According to r2SCAN, TiSi2C3 (space group P3m1, #156) (remark: doubtful) has a CBM effective mass of 0.79 m_e.
At the r2SCAN level, Pb3HgS2Se2 (space group R3m) shows a CBM effective mass of 0.24 m_e.
At the r2SCAN+D3(BJ) level, CaHfSi2O7 (space group C2, #5) shows a CBM effective mass of 0.63 m_e.
According to LDA, BiGaO3 (space group Cm) has a CBM effective mass of 0.34 m_e.
At the TASK level, RbNaLi2Se2 (space group P4mm, #99) shows a CBM effective mass of 0.38 m_e.
According to GLLB-SC, BeCdGe2P4 (space group I-4, #82) has a CBM effective mass of 0.28 m_e.
According to SG4, KCdSbI5Br (space group P1, #1) has a CBM effective mass of 0.86 m_e.
At the TASK level, SnSi2Ge3 (space group Cm, #8) shows a CBM effective mass of 0.20 m_e.
According to r2SCAN, MgPb4S5 (space group R3m, #160) has a CBM effective mass of 0.97 m_e.
At the PBEsol level, CdGaPSe (space group R3m, #160) shows a CBM effective mass of 0.06 m_e.
According to TM, LiKSO4 (space group I-4, #82) has a CBM effective mass of 0.63 m_e.
At the LDA level, LaPtAsO6 (space group P312) (remark: doubtful) shows a CBM effective mass of 4.29 m_e.
According to SCAN+rVV10, LuSi2NbO8 (space group I-4, #82) (remark: doubtful) has a CBM effective mass of 5.54 m_e.
At the AM05 level, SrCdOSe (space group P63mc, #186) shows a CBM effective mass of 0.18 m_e.
At the PBEsol level, Ir2SbAsSe2 (space group P21) (remark: doubtful) shows a CBM effective mass of 0.70 m_e.
According to mTASK, InGaTe5 (space group Cmc21) has a CBM effective mass of 0.35 m_e.
According to OFR2, ScInAlN3 (space group P3m1, #156) has a CBM effective mass of 0.55 m_e.
At the r2SCAN level, CsK2F3 (space group P-3m1, #164) shows a CBM effective mass of 0.47 m_e.
At the mBJ level, Ba2PtSe (space group R-3m, #166) shows a CBM effective mass of 0.42 m_e.
At the mBJ level, Cs3NaTe (space group Pm-3m, #221) shows a CBM effective mass of 0.35 m_e.
At the PBEsol+U level, Ni2SnO4 (space group Fd-3m, #227) (remark: not the ground state) shows a CBM effective mass of 0.25 m_e.
According to optB86b-vdW, BaB2SiSe6 (space group P1, #1) (remark: doubtful) has a CBM effective mass of 0.51 m_e.
According to GLLB-SC, MgCd3STe3 (space group P3m1, #156) has a CBM effective mass of 0.13 m_e.
At the PBEsol level, Mg3CdSe2Te2 (space group R3m, #160) shows a CBM effective mass of 0.14 m_e.
At the HSE12s level, CrAlF6 (space group R-3) shows a CBM effective mass of 2.18 m_e.
At the PBEsol+D3 level, ordered Rb1.5K0.5Se (space group P-4m2, #115) shows a CBM effective mass of 0.30 m_e.
At the PBEsol level, K3LiO2 (space group Ibam) shows a CBM effective mass of 0.41 m_e.
According to r2SCAN, Cs2KYNb2O8 (space group P3m1, #156) has a CBM effective mass of 0.97 m_e.
At the mTASK level, MgCdZn2Te4 (space group P-4m2, #115) shows a CBM effective mass of 0.18 m_e.
At the r2SCAN+rVV10 level, Zn2AsBr (space group I-42d, #122) shows a CBM effective mass of 0.14 m_e.
At the optB88-vdW level, K2NaLiTeSe (space group I212121, #24) (remark: doubtful: the cell isn't fully relaxed) shows a CBM effective mass of 0.23 m_e.
At the TM level, Ba2BO3Br (space group P-3m1, #164) shows a CBM effective mass of 0.53 m_e.